According to DFT-HSE06, ordered AlP$_{0.2}$Sb$_{0.8}$ (space group R3m, no. 160) (+0.5% equibiaxial strain in (0001)) has a length of lattice vector a of 4.285 Å, a c-axis length of 52.19 Å, a ρ$_{calc}$ of 3.918 g/cc, a nearest-neighbor distance averaged over all atoms of 2.581 Å, a smallest first-neighbour distance of aluminum of 2.375 Å and a distance from aluminum to the furthest atom in its first coordination sphere of 2.666 Å. According to DFT-PBEsol, ordered Hf$_{0.5}$Zr$_{0.5}$O$_{2}$ (space group P$\bar{4}$m2, no. 115) has a length of lattice vector a of 3.569 Å, a c-axis length of 5.154 Å, a ρ$_{calc}$ of 8.440 g/cc, a nearest-neighbor distance averaged over all atoms of 2.067 Å, a smallest first-neighbour distance of zirconium of 2.073 Å and a distance from zirconium to the furthest atom in its first coordination sphere of 2.073 Å. At the DFT-PBEsol level, ordered Ta$_{0.5}$Nb$_{0.5}$N (space group Imm2, no. 44) (-1% equibiaxial strain in (001)) shows a length of lattice vector a of 2.859 Å, a b-axis length of 2.860 Å, a c-axis length of 10.27 Å, a ρ$_{calc}$ of 11.94 g/cc, a nearest-neighbor distance averaged over all atoms of 2.191 Å and a smallest first-neighbour distance of nitrogen of 2.186 Å. As measured, unstrained MgGeO3 (ilmenite, R-3) has a density of 4.97 g/cm³. According to DFT-HSE06, MgGeO$_{3}$ (space group R3, no. 146) (-1.2% equibiaxial strain in (0001)) has a length of lattice vector a of 4.916 Å, a c-axis length of 26.68 Å, a ρ$_{calc}$ of 5.172 g/cc, a nearest-neighbor distance averaged over all atoms of 1.892 Å, a smallest first-neighbour distance of oxygen of 1.849 Å and a distance from oxygen to the furthest atom in its first coordination sphere of 2.152 Å. At the DFT-r2SCAN level, BiAgCuF$_{8}$ (space group Cm, no. 8) shows a length of lattice vector a of 9.272 Å, a b-axis length of 7.123 Å, a c-axis length of 4.915 Å, a ρ$_{calc}$ of 5.513 g/cc, a nearest-neighbor distance averaged over all atoms of 1.957 Å and a β (conventional cell) of 98.88 °. According to DFT-PBEsol, PtFeMnTi (space group Pmmm, no. 47) (+2.4% uniaxial deformation along [001]) has a length of lattice vector a of 3.348 Å, a b-axis length of 3.922 Å, a c-axis length of 4.070 Å, a ρ$_{calc}$ of 10.99 g/cc, a nearest-neighbor distance averaged over all atoms of 2.578 Å and a smallest first-neighbour distance of iron of 2.578 Å. According to DFT-r2SCAN, Zn$_{3}$NiTi$_{8}$ (space group P4/mmm, no. 123) has a length of lattice vector a of 2.997 Å, a c-axis length of 20.93 Å, a ρ$_{calc}$ of 5.635 g/cc and a nearest-neighbor distance averaged over all atoms of 2.715 Å. According to r2SCAN+D3(BJ), Ta$_{2}$BSe$_{2}$ (space group R$\bar{3}$m, no. 166) has a length of lattice vector a of 3.371 Å, a c-axis length of 26.97 Å, a ρ$_{calc}$ of 9.957 g/cc and a nearest-neighbor distance averaged over all atoms of 2.419 Å.